Simulation summary

Q: What does r2SCAN meta-GGA give for Cu4Mo5O17 in P-1?
A: The C11 is 113 GPa, the C12 is 65.7 GPa, the C13 is 55.9 GPa, the C22 is 151 GPa, the C23 is 80.0 GPa and the C33 is 127 GPa.